Crystal & Symmetry & Case & Method & Result \\
\hline
Fe3Co4Si & Im-3m & transition: Curie & PBE linear response, Monte Carlo & Curie temperature from linear response 1426 K \\
ordered ScGa$_{0.5}$Al$_{0.5}$ & Cmcm & - & r2SCAN meta-GGA & heat of formation -0.6 eV/atom \\
F$_{12}$Li$_2$Mn$_5$ & C2/m & - & DFT (PBE) & mean atomic volume 13 Å^3/atom \\
CoSnF7 & Cmcm & - & r2SCAN+U & heat of formation -2.4 eV/atom \\